Task: estimate the HSE06 hybrid DFT result for In2GaP3 in R3 (remark: without LO-TO splitting).
Answer: highest Γ-point phonon frequency 360 cm-1

Task: estimate the rVV10 result for monoclinic NbTlOBr₄ in #5.
Answer: computed band gap 1.01 eV

Q: What does r2SCAN meta-GGA give for cubic ZnPbRb₂F₆ in #225 (remark: without LO-TO splitting)?
A: The highest Γ-point phonon frequency is 488 cm-1.

Q: What does r2SCAN meta-GGA give for cubic diamond (carbon) (+1.2% [111] uniaxial strain)?
A: The static dielectric constant is 5.8.
Measurements on C (diamond, Fd-3m) find a static permittivity of 5.5 (undoped).

Task: estimate the GGA-PBEsol result for monoclinic HfMgSiO₅ in #9.
Answer: average volume per atom 12.2 Å^3/atom

Q: What does GGA-PBEsol give for Y2Ta2GeSi in P4mm?
A: The electron-phonon resistivity at 300 K is 65.7 μΩ cm.

Q: What does DFT-LDA give for NbIr2Al in Fm-3m?
A: The lowest q = 0 optical phonon frequency ν_opt (minus sign if imaginary) is -123.7 cm-1.

Task: estimate the GGA-PBEsol result for La2GeTiO6 in R-3.
Answer: bulk elastic modulus 122 GPa